First-principles data

Calculations on cubic niobium monocarbide with LDA yield a density of states N(E) averaged over approximately EF ± 0.4 eV of 0.364 states/eV per atom.
Calculations on the point defect As_Se in a sheet of ordered InSe0.5S0.5 (substituted fraction x = 1/8) with PBEsol yield an electron affinity of 5.62 eV.
With PBE, we obtain for the point defect P_Se (site 1 of 4) in a sheet of Sb3GaSe4Te2 (substituted fraction x = 1/8) (remark: doubtful) a workfunction of 4.95 eV.
Calculations on the point defect Cu_Mg in MgKAs (P4/nmm, No. 129) (substituted fraction x = 1/8) with PET-OMat-S+D3(BJ) (machine-learned potential) yield a substitutional energy of 1.81 eV.
With PBE, we obtain for Pb2TiSnO6 (I4mm) a cell parameter a of 5.486 Å, a c-axis lattice parameter of 9.904 Å, a theoretical density of 7.543 g/cm³, a mean nearest-neighbour distance of 2.039 Å and a mean interatomic distance between lead and its 4 nearest neighbouring atoms of 2.504 Å.
Calculations on Rb2SiBrI5(100) (I4mm, No. 107) (15.8 Å thick film) with r2SCAN yield a mean nearest-neighbour distance of 2.864 Å, a height difference between the highest and lowest nuclei in the film of 15.68 Å and a minimum atomic pair distance r_min of 2.404 Å.
With PBE, we obtain for the (11-20) surface of Al2PAs (R3m) (5.9 Å film) a calculated band gap of 0.36 eV.
With r2SCAN+rVV10, we obtain for a sheet of ZrMoSe2Te2 (Pm) (1 layer) a workfunction of 5.00 eV.
With PBE, we obtain for the (010) surface of CoAuSi2 (Pmc21) (18.1 Å film) a surface energy of 1.35 J m⁻².
With PBE+D3, we obtain for AlInCdO4(11-20) (R3m, No. 160) (5.0 Å thick film) an electron affinity of 4.56 eV.
Calculations on a neutral Si-on-Ge antisite in Co4GeSi3 (R3) (32-atom cell) with PBE+rVV10L yield a calculated energy gap between occupied and unoccupied states of 0.000 eV.
With PBEsol, we obtain for the point defect In_Cd in hexagonal cesium cadmium bromide (substituted fraction x = 1/6) a net spin magnetic moment per cell of 1 Bohr magnetons and a largest on-site spin moment of 0.345 Bohr magnetons.
With PBEsol, we obtain for ordered Na0.625Li0.375F (I4/mmm, No. 139) an electron effective mass m* of 0.62 m_0.
Calculations on an isolated sheet of MoSeTe (P-3m1, No. 164) (number of layers: 3) with HSE06@PBE (remark: doubtful) yield an ionisation energy of 4.28 eV.
With PBE, we obtain for the neutral point defect Va_N in WHfN2 (P-6m2, No. 187) (36 atoms/cell) a mean outward relaxation of the nearest neighbours around the defect of -0.044 Å and a greatest distance moved by any host atom of 0.097 Å.
Calculations on a neutral Ti vacancy in a sheet of Zr2TiSe6 (36-atom cell, from the pure elements) with LDA (remark: doubtful: it includes the strain energy of another functional's geometry) yield an E_f of 6.43 eV.
Calculations on Ir2TaZrSi2 (Pmn2_1, No. 31) with PBE yield a formation enthalpy of -0.96 eV atom⁻¹.
Calculations on ordered SnSe0.5Te0.5 (R-3m, No. 166) with SevenNet-l3i5 (machine-learned potential) yield a formation enthalpy of -0.36 eV atom⁻¹.
Calculations on Al7Cu(010) (Cmmm, No. 65) (5.8 Å thick film) with PBE yield a workfunction of 4.01 eV.
Calculations on Ga2AlLi3S3Se3(010) (Cm, No. 8) (5.5 Å thick film) with MACE-MPA-0 (machine-learned potential) yield a surface energy of 0.43 J m⁻².
Calculations on ordered In0.2Ga0.6Al0.2P0.8As0.2 (Cm, No. 8) with r2SCAN yield a mean atomic volume of 21.7 Å^3/atom.
With rev-vdW-DF2, we obtain for MoNbS4 (Pmma, No. 51) a formation enthalpy of -1.13 eV atom⁻¹.
With PBE+D3(BJ), we obtain for ordered In0.25Ga0.75Se0.5S0.5 (P3m1, No. 156) a cell parameter a of 3.750 Å and a c-axis lattice parameter of 15.91 Å.
Calculations on AlGa2As2Sb (P3m1, No. 156) with PBE yield a wavenumber of the lowest-lying optical phonon at the Brillouin zone centre (negative if imaginary) of 45.36 cm^-1.
Calculations on an isolated sheet of Sn3HfS8 (P-3m1, No. 164) (number of layers: 2) with r2SCAN+D3(BJ) yield a mean nearest-neighbour distance of 2.563 Å, a thickness excluding van der Waals radii of 8.889 Å and a mean interlayer spacing ⟨d⟩ of 5.961 Å.
Calculations on P substituting for Si (site 8 of 9) in GeSi3 (P3m1) (1 in 27) with HSEsol (remark: doubtful) yield a net spin magnetic moment per cell of 0.500 Bohr magnetons and a largest on-site spin moment of 0.019 Bohr magnetons.
With PBEsol, we obtain for PtIr3(001) (Pmmn, No. 59) (10.9 Å thick film) a surface energy of 3.29 J m⁻².
With MACE-MPA-0 (machine-learned potential), we obtain for the neutral point defect Cu_i in BiGa2Se4 (P4/nnc, No. 126) (pure-element reservoirs, 28-atom supercell) an E_f of 0.95 eV.
With r2SCAN, we obtain for ordered InAs0.5Sb0.5(11-20) (P3m1, No. 156) (6.7 Å thick film) an electron affinity of 4.23 eV.
Calculations on TiTa2NbAl12 (Pmmm) with PBE yield a cell parameter a of 3.850 Å, a lattice constant b of 7.703 Å and a c-axis lattice parameter of 8.609 Å.
With PBEsol, we obtain for iron(II) selenide (P6_3/mmc, No. 194) a cell parameter a of 3.733 Å, a c-axis lattice parameter of 4.908 Å, a theoretical density of 7.560 g/cm³, a mean nearest-neighbour distance of 2.467 Å and a minimum atomic pair distance r_min of 2.454 Å. When it is measured, a = 3.644, c = 5.97 Å (beta, NiAs (B8) type, Se-excess solid solution range, X-ray diffraction) and the density is 6.7 g/cm³ (hexagonal, 298 K).
With PBEsol, we obtain for the point defect Li_Mg in a sheet of MgH2O2 (substituted fraction x = 1/7) a workfunction of 4.37 eV.